First-principles data

We ran r2SCAN+rVV10//rev-vdW-DF2 on the surface reaction cyclo[CCH₂CH₂CH(O)CHCH₂CH₂CH](ads) → cyclo[CCH(O)CH₂CH₂CCHCH₂CH₂](ads) + H(ads) on Ru(0001) (remark: not checked against measurements) and found that its ΔE_rxn (species adsorbed separately) is -0.15 eV.